Simulation summary

Calculations on the reaction N-H* + Ru(EtCp)(dmpd) → N-Ru(EtCp)* + Hdmpd (Ru(EtCp)(dmpd) = (2,4-dimethylpentadienyl)(ethylcyclopentadienyl)ruthenium) at a full inhibitor layer of acetylacetone (enol) (bound by Hacac + NH2* → C5H7O2* + NH3; 3.4 per nm²), less one molecule per cell, on amorphous Si3N4 surface with 4.3 NH2 nm⁻² and 4.3 NH nm⁻² (cell footprint 1.16 nm², gas pressure set to 10 Pa) with transition-state theory on rev-vdW-DF2//r²SCAN+rVV10 (remark: not checked against measurements; a higher saddle may lie on the way; from a constrained structure, not a true saddle; its edge-sharing tetrahedra may be unusually reactive; one patch of a glass that a learned potential made; the constraint may raise the top; the slab has a lower form; with estimated vibrations) yield a log10 of the reaction probability per surface collision at 250 °C of -27.0.

With transition-state theory with Eckart tunneling on ωB97M-V//ωB97X-D3(BJ), we obtain for the gas-phase protolysis TiCpCl3 + CH3OH → Ti(CH3O)CpCl2 + HCl (remark: this method missed its lab check on rates) a common logarithm of the limiting high-pressure reaction probability per collision at 100 °C of -10.9, a common logarithm of the limiting high-pressure reaction probability per collision at 200 °C of -9.9, a common logarithm of the limiting high-pressure reaction probability per collision at 300 °C of -9.3 and a common logarithm of the limiting high-pressure reaction probability per collision at 400 °C of -8.9.

With transition-state theory with Eckart tunneling on ωB97M-V//ωB97X-D3(BJ), we obtain for the gas-phase ligand exchange Ir(acac)(cod) + AlH3 → IrH(cod) + AlH2(acac) (acac: acetylacetonate, cod: 1,5-cyclooctadiene) (remark: not checked against measurements; in ωB97M-V at 300 °C it's limited by collisions, so only an upper bound; overstated, as the saddle lies below the reactants; the pair may be trapped as a complex) a common logarithm of the limiting high-pressure reaction probability per collision at 100 °C of 0.0, a common logarithm of the limiting high-pressure reaction probability per collision at 200 °C of 0.0, a common logarithm of the limiting high-pressure reaction probability per collision at 300 °C of 0.0 and a common logarithm of the limiting high-pressure reaction probability per collision at 400 °C of 0.0.

Calculations on the reaction Mo(C6H6)2 → C12H11Mo* + H* (by C-H scission) at a full inhibitor layer of butanethiol (bound by BuSH → C4H9* + S* + ½ H2; 2.7 per nm²), less one molecule per cell, on bare W(110) (1.48 nm² cell, gas at 10 Pa) with transition-state theory on r²SCAN+rVV10 (remark: not checked against measurements; a higher saddle may lie on the way; a spectator ligand has slipped on or left its metal; a structure isn't fully relaxed; an unconfirmed saddle; the inhibitors move aside, over an unknown barrier; with estimated vibrations) yield a log10 of the reaction probability per surface collision at 250 °C of 0.0.

With transition-state theory with Eckart tunneling on ωB97M-V//ωB97X-D3(BJ), we obtain for the gas-phase reaction HCl + cyclo[CH2SiH2CH2SiH2] → CH3SiH2CH2SiH2Cl (second reactant: a molecular model of a carbosilane ring of two Si; surface modeled: a low-k organosilicate) (remark: not checked against measurements) a common logarithm of the limiting high-pressure reaction probability per collision at 100 °C of -19.3, a common logarithm of the limiting high-pressure reaction probability per collision at 200 °C of -16.0, a common logarithm of the limiting high-pressure reaction probability per collision at 300 °C of -13.8 and a common logarithm of the limiting high-pressure reaction probability per collision at 400 °C of -12.2.

Calculations on the reaction [C2H5O]* + Hf(NMe2)4 → NMe2* + [C2H5O]Hf(NMe2)3 (Hf(NMe2)4 = tetrakis(dimethylamido)hafnium) at a full inhibitor layer of ethanol (bound by EtOH + OH* → C2H5O* + H2O; 4.1 per nm²) on a-TiO2 slab with 4.1 surface OH per nm² (cell footprint 1.46 nm², gas pressure set to 10 Pa) with transition-state theory on r²SCAN+rVV10 (remark: not checked against measurements; no saddle was found; one patch of a glass that a learned potential made; the products lie above the transition state; with estimated vibrations) yield a log10 of the reaction probability per surface collision at 250 °C of -0.3.

With transition-state theory on r²SCAN+rVV10, we obtain for the reaction [C4H9S]* + Mo(cht)(CO)3 → [C4H9S]Mo(cht)(CO)2* + CO (Mo(cht)(CO)3 = tricarbonyl(cycloheptatriene)molybdenum) at a full inhibitor layer of butanethiol (bound by BuSH → C4H9S* + ½ H2; 5.6 per nm²) on TiN(100) (clean surface) (cell footprint 1.78 nm², gas pressure set to 10 Pa) (remark: not checked against measurements; from a constrained structure, not a true saddle; the reference layer relaxed to a lower form; with estimated vibrations) a log10 of the reaction probability per surface collision at 250 °C of -53.3.

Calculations on the vapor-phase ligand metathesis of MoO2I2 with Al(CH3)3 giving MoO2(CH3)I and Al(CH3)2I with transition-state theory with Eckart tunneling on ωB97M-V//ωB97X-D3(BJ) (remark: not checked against measurements; overstated, as the saddle lies below the reactants) yield a common logarithm of the limiting high-pressure reaction probability per collision at 100 °C of -2.3, a common logarithm of the limiting high-pressure reaction probability per collision at 200 °C of -3.2, a common logarithm of the limiting high-pressure reaction probability per collision at 300 °C of -3.7 and a common logarithm of the limiting high-pressure reaction probability per collision at 400 °C of -4.0.

With transition-state theory with Eckart tunneling on ωB97M-V//ωB97X-D3(BJ), we obtain for the gas-phase silylation reaction IrCl3 + SiH4 → Ir(SiH3)Cl2 + HCl (remark: not checked against measurements; in ωB97M-V at 300 °C it's limited by collisions, so only an upper bound; overstated, as the saddle lies below the reactants; strong spin-orbit coupling is left out) a common logarithm of the limiting high-pressure reaction probability per collision at 100 °C of 0.0, a common logarithm of the limiting high-pressure reaction probability per collision at 200 °C of 0.0, a common logarithm of the limiting high-pressure reaction probability per collision at 300 °C of -0.2 and a common logarithm of the limiting high-pressure reaction probability per collision at 400 °C of -0.5.

With transition-state theory with Eckart tunneling on ωB97M-V//ωB97X-D3(BJ), we obtain for the vapor-phase ligand metathesis of BCl3 with Al(CH3)3 giving BCl2CH3 and Al(CH3)2Cl (remark: not checked against measurements; overstated, as the saddle lies below the reactants) a common logarithm of the limiting high-pressure reaction probability per collision at 100 °C of -5.8, a common logarithm of the limiting high-pressure reaction probability per collision at 200 °C of -5.7, a common logarithm of the limiting high-pressure reaction probability per collision at 300 °C of -5.5 and a common logarithm of the limiting high-pressure reaction probability per collision at 400 °C of -5.4.

With transition-state theory with Eckart tunneling on ωB97M-V//ωB97X-D3(BJ), we obtain for MoO2I2 + N2H4 → MoO(NH2NH)(OH)I2 (addition, gas phase) (remark: not checked against measurements; may be far slower at low pressure) a common logarithm of the limiting high-pressure reaction probability per collision at 100 °C of -13.4, a common logarithm of the limiting high-pressure reaction probability per collision at 200 °C of -12.0, a common logarithm of the limiting high-pressure reaction probability per collision at 300 °C of -11.0 and a common logarithm of the limiting high-pressure reaction probability per collision at 400 °C of -10.2.

Calculations on the reaction Ru(tmm)(CO)3 → Ru(tmm)(CO)2* + CO (Ru(tmm)(CO)3 = tricarbonyl(trimethylenemethane)ruthenium) at a full inhibitor layer of acetic acid (bound by AcOH + OH* → C2H3O2* + H2O; 4.5 per nm²), less one molecule per cell, on hydroxylated m-ZrO2(-111) with 4.5 × 10¹⁴ bridging OH/cm² (cell footprint 1.33 nm², gas pressure set to 10 Pa) with transition-state theory on HSE06-D3(BJ)//r²SCAN+rVV10 (remark: not checked against measurements; no saddle was found; the products lie above the transition state; with estimated vibrations) yield a log10 of the reaction probability per surface collision at 250 °C of -14.1.

Calculations on the reaction MoO2Cl2 → MoO2Cl* + Cl* at a full inhibitor layer of trimethoxy(propyl)silane (bound by Si(nPr)(OMe)3 → SiC5H13O2* + CH3O*; 1.3 per nm²), less one molecule per cell, on bare TiSi2(001) in the C54 phase (cell footprint 1.57 nm², gas pressure set to 10 Pa) with transition-state theory on optB88-vdW//r²SCAN+rVV10 (remark: not checked against measurements; an upper limit; the inhibitors move aside, over an unknown barrier; the slab has a lower form; with estimated vibrations) yield a log10 of the reaction probability per surface collision at 400 °C of 0.0.

With transition-state theory with Eckart tunneling on ωB97M-V//ωB97X-D3(BJ), we obtain for the gas-phase reaction Al(CH3)3 + Si(NH2)(OSiH3)3 → Al(CH3)2(NH2) + Si(CH3)(OSiH3)3 (second reactant: a molecular model of an amino group on oxide; surface modeled: silicon oxynitride) (remark: not checked against measurements) a common logarithm of the limiting high-pressure reaction probability per collision at 100 °C of -12.1, a common logarithm of the limiting high-pressure reaction probability per collision at 200 °C of -11.3, a common logarithm of the limiting high-pressure reaction probability per collision at 300 °C of -10.7 and a common logarithm of the limiting high-pressure reaction probability per collision at 400 °C of -10.3.

Calculations on the gas-phase abstraction pathway from Nb(CH3O)5 + H to Nb(CH3O)4(HCHO) + H2 with transition-state theory with Eckart tunneling on ωB97M-V//ωB97X-D3(BJ) (remark: not checked against measurements) yield a common logarithm of the limiting high-pressure reaction probability per collision at 100 °C of -5.4, a common logarithm of the limiting high-pressure reaction probability per collision at 200 °C of -4.8, a common logarithm of the limiting high-pressure reaction probability per collision at 300 °C of -4.4 and a common logarithm of the limiting high-pressure reaction probability per collision at 400 °C of -4.1.

Calculations on the reaction [C4H9O3P]H* + HfCp(NMe2)3 → [C4H9O3P]Hf(C5H5)(NMe2)2* + HNMe2 (HfCp(NMe2)3 = (cyclopentadienyl)tris(dimethylamido)hafnium) at a full inhibitor layer of butylphosphonic acid (bound by BuPO3H2 + OH* → PC4H10O3* + H2O; 3.4 per nm²), less one molecule per cell, on amorphous SiO2 with 4.1 OH per nm² (1.45 nm² cell, gas at 10 Pa) with transition-state theory on r²SCAN+rVV10 (remark: not checked against measurements; an upper limit; one patch of a glass that a learned potential made; the slab has a lower form; with estimated vibrations) yield a log10 of the reaction probability per surface collision at 250 °C of 0.0.